First-principles data

Within r2SCAN+rVV10, the reaction Si-O + HBr → Si-Br + H-O of one molecule with one Si-O bond in MgSiO$_3$ glass (prior to the molecule's approach, one 1.61 Å Si–O bond taken as typical, attacked Si bonded to 4 O, leaving O to 1 Si and 2 Mg angled at 112°, 125° from the bond) (remark: a learned potential made the glass) is found to have a q$_{Bader}$(attacked Si) of 3.22 e and a Bader charge q(O) of the leaving atom of -1.63 e.
adsorbed Al(CH$_3$)$_2$Cl splitting into adsorbed Al(CH$_3$)Cl and CH$_3$ on Al/Ni-terminated NiAl(110) predosed with 1.2 iPr-dad per nm² (1.64 nm² cell, iPr-dad: 1,4-diisopropyl-1,4-diazabutadiene) was studied in RPBE//rev-vdW-DF2 (remark: the reactant is unbound in this method, so this means little), where its activation barrier relative to the adsorbed reactant equals 0.47 eV.
Within r2SCAN, Zr substituting for Ti at the (113) twin boundary in C54 TiSi2 (substituting for Ti 2.0 Å from the boundary plane, one solute atom per 0.72 nm², with a the shortest axis and c the longest) (remark: not checked against measurements) is found to have a solute segregation energy, referenced to a substitutional site in bulk TiSi$_2$ (negative values favour segregation) of -0.07 eV.
Within PBEsol on r2SCAN geometries, Zn on Nb's site in amorphous Ni60Nb40 (mean over sites) (remark: not checked against measurements; a learned potential made the glass; only 2 sites gave a value; sites were chosen for an easy hop of the host's atom) is found to have a binding energy to a neighboring Nb vacancy (positive = attractive) of -0.12 eV and an activation barrier for a jump into an adjacent vacant Nb site of 0.46 eV.